DFT results

## amorphous InGaZnO₄ quenched at 270 K/ps, O atom (bonded to 2 In and 2 Ga; to 1 In and 2 Ga without the defect; 2.88 Å from the defect) at an O vacancy (charge 0; the missing O was bonded to 2 In and 1 Ga; nearest metals In at 1.0 Å, In at 2.2 Å, Ga at 2.9 Å, Ga at 3.4 Å and Zn at 3.7 Å)
HSE06 on r2SCAN geometries results
remark: such values missed their lab check; a learned potential made the glass; the structure isn't a minimum in HSE06
¹⁷O quadrupole coupling constant (C_Q): 2.13 MHz

## amorphous 4:2:3 indium-gallium-zinc oxide, O atom (bonded to 1 Ga and 2 Zn; to 1 In, 1 Ga and 2 Zn without the defect; 3.30 Å from the defect) at interstitial H (charge +1; as a hydroxyl; nearest metals Zn at 2.3 Å, Zn at 2.4 Å, In at 2.7 Å, In at 2.8 Å and Ga at 2.9 Å)
r2SCAN results
remark: such values missed their lab check; a learned potential made the glass; the structure isn't a minimum in HSE06; includes a lasting rearrangement of the glass
¹⁷O quadrupole coupling constant (C_Q): 4.35 MHz
EFG asymmetry parameter η: 0.56

## amorphous In-Ga oxide (In:Ga = 1:2), O atom (bonded to 1 In and 2 Ga at 1.87 to 2.10 Å), defect-free, quenched sample 2
LAK on r2SCAN geometries results
remark: such values missed their lab check; a learned potential made the glass
¹⁷O quadrupole coupling constant (C_Q): 4.81 MHz

## amorphous 5:1:3 indium-gallium-zinc oxide, O atom (bonded to 2 In and 1 Ga; 2.54 Å from the defect) at interstitial H (charge -1; as H on metal; nearest metals Zn at 1.7 Å, Zn at 1.8 Å, Zn at 1.9 Å, In at 3.3 Å and In at 3.3 Å)
HSE06 on r2SCAN geometries results
remark: such values missed their lab check; a learned potential made the glass; usually not the lowest form at this charge
¹⁷O quadrupole coupling constant (C_Q): 5.56 MHz

## In-Zn-O in the amorphous phase (In:Zn at. ratio 1:2), O atom (bonded to 3 Zn; 3.33 Å from the defect) at an O vacancy holding one H (charge +1; as H on metal; the missing O was bonded to 3 In and 1 Zn; nearest metals Zn at 2.1 Å, In at 2.1 Å, In at 2.6 Å, In at 3.1 Å and In at 3.2 Å)
r2SCAN results
remark: such values missed their lab check; a learned potential made the glass
¹⁷O quadrupole coupling constant (C_Q): 4.90 MHz
EFG asymmetry parameter η: 0.32

## amorphous In-Ga-Zn oxide (In:Ga:Zn = 1:1:2), O atom (bonded to 1 Ga and 2 Zn; 2.90 Å from the defect) at an O vacancy holding one H (charge -1; as H on metal; the missing O was bonded to 2 In and 2 Zn; nearest metals Zn at 1.6 Å, In at 1.9 Å, Zn at 2.3 Å, In at 2.8 Å and Zn at 3.5 Å)
r2SCAN results
remark: such values missed their lab check; a learned potential made the glass; metals trap two of the electrons, and in HSE06 such forms are almost never as stable as charge +1
¹⁷O quadrupole coupling constant (C_Q): 4.59 MHz
EFG asymmetry parameter η: 0.54

## amorphous 2:1:1 indium-gallium-zinc oxide, O atom (bonded to 1 In and 2 Ga at 1.86 to 2.05 Å), defect-free, melt-quenched sample 7
r2SCAN results
remark: such values missed their lab check; a learned potential made the glass
¹⁷O quadrupole coupling constant (C_Q): 6.50 MHz
EFG asymmetry parameter η: 0.26

## amorphous 10:1:1 indium-gallium-zinc oxide, O atom (bonded to 3 In; 2.81 Å from the defect) at an O vacancy holding one H (charge +1; as H on metal; the missing O was bonded to 3 In; nearest metals In at 2.0 Å, In at 2.3 Å, In at 2.4 Å, In at 3.1 Å and In at 3.6 Å)
LAK on r2SCAN geometries results
remark: such values missed their lab check; a learned potential made the glass
¹⁷O quadrupole coupling constant (C_Q): 3.87 MHz

## amorphous 3:1:1 indium-gallium-zinc oxide, O atom (bonded to 2 In and 1 Ga; 3.29 Å from the defect) at interstitial H (charge +1; as a hydroxyl; nearest metals In at 2.4 Å, In at 2.8 Å, Zn at 2.8 Å, In at 2.8 Å and In at 2.9 Å)
HSE06 on r2SCAN geometries results
remark: such values missed their lab check; a learned potential made the glass
¹⁷O quadrupole coupling constant (C_Q): 5.35 MHz

## In-Zn-O in the amorphous phase (In:Zn at. ratio 1:3), O atom (bonded to 2 In and 2 Zn; 3.41 Å from the defect) at an O vacancy (charge +2; the missing O was bonded to 4 In; nearest metals In at 2.2 Å, In at 2.5 Å, In at 2.6 Å, In at 2.6 Å and Zn at 2.9 Å)
r2SCAN results
remark: such values missed their lab check; a learned potential made the glass
¹⁷O quadrupole coupling constant (C_Q): -3.02 MHz
EFG asymmetry parameter η: 0.49

## amorphous 1:3:6 indium-gallium-zinc oxide, O atom (bonded to 1 In and 2 Zn; 2.22 Å from the defect) at interstitial H (charge +1; as a hydroxyl; nearest metals Zn at 2.5 Å, In at 2.5 Å, Zn at 2.8 Å, In at 2.8 Å and Zn at 2.8 Å)
r2SCAN results
remark: such values missed their lab check; a learned potential made the glass; the sign means little, as η is near 1
¹⁷O quadrupole coupling constant (C_Q): -3.69 MHz
EFG asymmetry parameter η: 0.95

## amorphous In-Ga-Zn oxide (In:Ga:Zn = 2:2:1), O atom (bonded to 4 In at 2.11 to 2.28 Å), defect-free, quenched sample 7
r2SCAN with semicore states results
remark: such values missed their lab check; a learned potential made the glass; the sign means little, as η is near 1
¹⁷O quadrupole coupling constant (C_Q): 2.01 MHz

## Ga-Zn-O in the amorphous phase (Ga:Zn at. ratio 1:1), O atom (bonded to 1 Ga and 2 Zn at 1.83 to 1.95 Å), defect-free, melt-quenched sample 2
r2SCAN results
remark: such values missed their lab check; a learned potential made the glass
¹⁷O quadrupole coupling constant (C_Q): 3.67 MHz
EFG asymmetry parameter η: 0.61

## In-Zn-O in the amorphous phase (In:Zn at. ratio 1:1), O atom (bonded to 3 In and 1 Zn; 2.93 Å from the defect) at an O vacancy (charge 0; the missing O was bonded to 2 In and 2 Zn; nearest metals Zn at 1.6 Å, In at 2.0 Å, Zn at 2.1 Å, In at 2.3 Å and Zn at 3.4 Å)
LAK on r2SCAN geometries results
remark: such values missed their lab check; a learned potential made the glass; it may ionize in a larger cell
¹⁷O quadrupole coupling constant (C_Q): -2.16 MHz

## amorphous 1:3:2 indium-gallium-zinc oxide, O atom (bonded to 1 Ga and 3 Zn; to 1 Ga and 2 Zn without the defect; 3.81 Å from the defect) at an O vacancy holding one H (charge +1; as H on metal; the missing O was bonded to 1 Ga and 3 Zn; nearest metals Ga at 1.7 Å, Zn at 2.1 Å, Zn at 2.1 Å, Zn at 2.3 Å and Ga at 3.0 Å)
HSE06 on r2SCAN geometries results
remark: such values missed their lab check; a learned potential made the glass
¹⁷O quadrupole coupling constant (C_Q): -3.81 MHz